Calculated properties

formula & space group & system & functional & remark & result \\
\hline
aluminium antimonide & F-43m, #216 & Sb_Al at the Sb core of the 30° Shockley partial dislocation, Burgers vector 1/6⟨112⟩, line along ⟨110⟩, glide plane (111), core structure: glide set, with its core atoms paired along the line, one defect per 17.5 Å of line & DFT-r2SCAN & this method missed its lab check in Si; includes the potential of a charged line, which depends on the cell & binding energy to the dislocation (positive = attractive) for a mid-gap Fermi level, charge state -2 at the core and +1 in the bulk 1.03 eV; defect–dislocation binding energy for q = +2, positive for attraction -0.10 eV; defect–dislocation binding energy for q = +1, positive for attraction 0.21 eV; defect–dislocation binding energy for q = -1, positive for attraction 1.57 eV; defect–dislocation binding energy for q = -2, positive for attraction 2.55 eV \\
hydroxyl-covered monoclinic HfO2(001) with a bridging OH density of 7.6 × 10¹⁴ cm⁻² & - & Cl atom (bonded to Hf of the surface; accepting an H bond from O) of reacted HCl (split into Cl (on Hf) and H (on O)), coverage 0.95 per nm² & HSE06 ΔSCF on r2SCAN+rVV10 geometries & not checked against measurements; other products may be lower & Cl 2p3/2 XPS chemical shift referenced to the Cl atom bonded to H in the free HCl molecule -4.26 eV \\
β-Si3N4(10-10) with 4.5 NH2 and 4.5 NH per nm², after adsorbing 3.0 HF per nm² & - & reaction HF(g) → HF(surface, split or whole), 1.32 nm² cell & rev-vdW-DF2//r2SCAN+rVV10 & not checked against measurements & average reaction energy from zero to this coverage -1.46 eV; mean differential reaction energy over the coverage step from 1.5 per nm² to this coverage -1.41 eV \\
the reaction HCOOH* → HCOO* + H* on Mo(321) precovered with 7.2 Cl per nm² & - & 1.11 nm² cell & harmonic transition-state theory on r2SCAN+rVV10//rev-vdW-DF2 & the same calculation in rev-vdW-DF2 missed its lab check on clean surfaces' barriers; any barrier to entering the layer is left out & log10(sr) at 300 °C, with sr the reactive sticking coefficient without blocking by the layer 0.0 \\
Rh in place of one W atom 3.1 Å below the W(100) surface & - & - & RPBE on rescaled rev-vdW-DF2 geometries & the same calculation in rev-vdW-DF2 missed its lab check on pure metals & substitution energy of Rh for W relative to bulk Rh and bulk W 0.93 eV; energy change on moving the impurity to this site from an equivalent site 4.6 Å below the surface 0.24 eV \\
the reaction TiI4(g) + 5 SiH4(g) → TiSi2(s) + 3 SiH3I(g) + 11/2 H2(g) + 1/2 I2(g) & - & - & CCSD(T) with measured sublimation enthalpies and rev-vdW-DF2's formation energy of the solid & - & 298 K reaction enthalpy -0.06 eV \\
vapor-phase conversion of Zr(CH3)F3 and Al(CH3)3 into Zr(CH3)2F2 and Al(CH3)2F by exchange of ligands & - & - & ωB97X-D3(BJ) & - & Zr–F interatomic distance for the bond that reacts in the first reactant 1.90 Å; Zr–F Mayer bond order in the first reactant (reacting bond) 0.91; first reactant's Hirshfeld charge on zirconium 0.96 e; second reactant's reacting Al–C bond length 1.96 Å; MBO of the reacting Al–C bond in reactant 2 1.05; Hirshfeld partial charge on the Al atom of the second reactant 0.59 e \\
ordered Hf0.5Zr0.5O2 & Pc, #7 & defect pair of a carbon dopant on an oxygen site and a nitrogen dopant on an oxygen site (C_O–N_O), polar orthorhombic phase, Hf and Zr in alternate (001) planes, charge -1, at a 4-fold site of O and a 3-fold site of O, C1 symmetry & HSE06 at r2SCAN's lattice & - & length of the defect's N-C bond 1.509 Å \\
one Zn adatom at the A step of Au(111), the step with a square microfacet & - & - & r2SCAN+rVV10 & this method missed its lab check on barriers & migration barrier on the upper terrace, by hopping 0.119 eV; activation energy for adatom hopping along the foot of the step 0.539 eV; Ea for step descent by hopping (initial state at the upper step edge) 0.162 eV; ES barrier for descent by hopping, E_saddle(step) − E_saddle(terrace) -0.064 eV; step-edge exchange barrier for downward transport, referenced to the adatom at the upper edge 0.057 eV; saddle-point energy for step descent by exchange relative to the terrace-diffusion saddle point -0.170 eV \\
I-exchanged Si(110):H (one H per top Si atom) with 0.8 H per nm² converted to I & - & removal of one surface atom as SiI(g), 1.25 nm² cell & rev-vdW-DF2//r2SCAN+rVV10 & not checked against measurements; an upper bound & lowest-energy removal cost among the sites examined, any ligands taken off the surface 5.23 eV \\
aqueous [WF(OH)5]²⁻ & - & octahedral, triplet & ωB97M-V/SMD//B3LYP-D4 with no outer waters & - & intrinsic atomic orbital partial charge on tungsten 1.74 e; IAO-derived charge of ligand F -0.69 e; average OH ligand charge (IAO) -0.61 e; IAO partial charge of the most positively charged hydrogen atom 0.374 e; W atomic spin density 1.83 \\
hydroxyl-covered monoclinic ZrO2(001) with a bridging OH density of 7.5 × 10¹⁴ cm⁻² & - & C atom (in C6H17HfN2O; bonded to 3 H and C; one of 2 alike) of the adsorbed product of the step O-Hf(NEtMe)3* + H2O → O-Hf(NEtMe)2(OH)* + HNEtMe (earlier: Hf(NEtMe)4 binds at O-H and loses NEtMe as HNEtMe), coverage 0.93 per nm² & HSE06 ΔSCF on r2SCAN+rVV10 geometries & its lab check passed, but had no case like this; the product may have lower forms & C 1s core-level binding energy (CLBE, from the surface's pre-adsorption vacuum level, aligned to one measured peak) 289.48 eV \\